BeBaPH (space group P3m1, No. 156) | derived from diffusion Monte Carlo on cohesion (with LDA's fixed nodes, against r2SCAN) | cohesive-energy reduction from diffusion quantum Monte Carlo 0.17 eV/atom
Mg<sub>2</sub>BaN<sub>2</sub> (space group P-3m1, No. 164) | derived from diffusion Monte Carlo on cohesion (with LDA's fixed nodes, against r2SCAN) | cohesive-energy reduction from diffusion quantum Monte Carlo 0.13 eV/atom
3R-zirconium(II) chloride (space group R3m, No. 160) | derived from diffusion Monte Carlo on cohesion (with LDA's fixed nodes, against r2SCAN+rVV10) | cohesive-energy reduction from diffusion quantum Monte Carlo 0.04 eV/atom
zinc-blende beryllium selenide (space group F-43m, No. 216) | derived from diffusion Monte Carlo on cohesion (with LDA's fixed nodes, against r2SCAN) | cohesive-energy reduction from diffusion quantum Monte Carlo 0.13 eV/atom